- tetragonal tellurium dioxide (101) covered by cubic zirconium nitride (100): r2SCAN+rVV10 shortest distance across the interface 1.99 Å, interface dipole Δ -2.37 eV
- cubic cadmium sulfide (110) covered by hexagonal titanium (10$\bar{1}$1): r2SCAN+rVV10 shortest distance across the interface 2.31 Å, interface dipole Δ -0.831 eV